Computed values

SrPdO2 (space group Cmme) by r2SCAN => real part ε_1 of the complex permittivity for 633 nm light 2.4, ε″(633 nm) 2.8